DFT results

formula  case  functional  configuration coordinate displacement ΔQ for the 0/-1 transition [amu^½ Å]  largest atomic displacement between the 0 and -1 charge states [Å]
monoclinic HfO<sub>2</sub>  zirconium-for-hafnium substitution (Zr<sub>Hf</sub>), net spin 0 μB at charge 0 and 1 μB at charge -1  DFT-HSE06  1.77  0.18